Computed values

GGA-PBE gives pyrite-type PdSe2 (010) (12.5 Å thick film) an average nearest-neighbour interatomic distance of 2.479 Å, a slab thickness d between the centres of the outermost atoms of 11.07 Å and a shortest interatomic distance of 2.408 Å.